Relaxed structures from a DFT study of the reaction AlH(CH3)2* → Al(CH3)2* + H* on Al/Sc-terminated Al3Sc(111) precovered with 8.6 CH3 per nm²

They can include metastable forms and reference structures, such as a clean host or a free molecule. Learned potentials proposed many of the starting structures, and made any amorphous part.

A slab (Al48C10H30Sc16), relaxed in rev-vdW-DF2 with the first 32 atoms held:
104
Lattice="11.5808 0 0 -5.7904 10.0292 0 0 0 27.5" pbc="T T F"
Sc 0 0 6
Al 2.895 0 6
Sc 5.79 0 6
Al 8.686 0 6
Al -1.448 2.507 6
Al 1.448 2.507 6
Al 4.343 2.507 6
Al 7.238 2.507 6
Sc -2.895 5.015 6
Al 0 5.015 6
Sc 2.895 5.015 6
Al 5.79 5.015 6
Al -4.343 7.522 6
Al -1.448 7.522 6
Al 1.448 7.522 6
Al 4.343 7.522 6
Al 1.448 0.836 8.364
Al 4.343 0.836 8.364
Al 7.238 0.836 8.364
Al 10.133 0.836 8.364
Sc 0 3.343 8.364
Al 2.895 3.343 8.364
Sc 5.79 3.343 8.364
Al 8.686 3.343 8.364
Al -1.448 5.85 8.364
Al 1.448 5.85 8.364
Al 4.343 5.85 8.364
Al 7.238 5.85 8.364
Sc -2.895 8.358 8.364
Al 0 8.358 8.364
Sc 2.895 8.358 8.364
Al 5.79 8.358 8.364
Al 0.03 1.642 10.684
Sc 2.901 1.657 10.667
Al 5.806 1.671 10.746
Al 1.423 4.171 10.745
Al 4.306 4.181 10.658
Al 2.9 6.675 10.711
Al -4.364 9.168 10.733
Al 1.403 9.202 10.744
Al 4.33 9.206 10.724
Sc 8.707 1.676 10.792
Al -1.465 4.164 10.763
Al 7.24 4.198 10.771
Al -2.877 6.645 10.755
Sc -0.004 6.69 10.78
Sc 5.779 6.673 10.788
Al -1.456 9.216 10.755
Al 4.298 2.666 12.916
Al 1.408 2.401 12.978
Al 4.211 7.411 13.036
Al 2.938 0.059 13.101
Al 7.147 2.424 13.066
Al -1.375 2.624 13.13
Al 5.866 4.934 13.13
Al 0.128 4.99 13.07
Sc 2.875 5.019 13.086
Al -1.566 7.462 13.086
Al -4.382 7.65 13.061
Al 1.401 7.684 13.058
Al 3.006 9.989 13.051
Sc 5.772 10.01 13.105
Sc 5.743 0.052 13.192
Sc -2.89 5.005 13.243
C 1.167 4.834 14.927
C 3.855 6.513 14.93
C -4.864 8.538 14.942
C 9.713 0.05 14.956
C 3.665 0.348 15.029
C 6.616 1.749 14.992
H 2.076 4.199 15.046
C -1.824 6.731 15.044
C 0.936 8.339 14.993
C -1.807 3.269 15.082
C 6.705 5.027 15.061
H 3.789 5.425 15.143
H -4.785 9.629 15.144
H 10.661 0.574 15.197
H 3.302 1.349 15.324
H 0.044 8.928 15.268
H 4.706 0.313 15.379
H 6.736 0.733 15.398
H 5.67 2.164 15.366
H 0.415 4.219 15.435
H -1.826 4.317 15.417
H 7.636 4.52 15.368
H -2.732 6.207 15.384
H 4.792 6.771 15.437
H 8.961 0.675 15.457
H 7.4 2.311 15.514
H -0.861 2.879 15.495
H 5.926 4.418 15.55
H -0.964 6.232 15.509
H 3.044 6.993 15.493
H 0.723 7.388 15.497
H -1.907 7.714 15.535
H -3.979 8.14 15.46
H 5.848 8.175 15.502
H 1.793 8.792 15.509
H 3.944 9.119 15.49
H 8.988 2.742 15.63
H 1.311 5.726 15.552
H 6.695 6.009 15.553
H -2.646 9.64 15.656
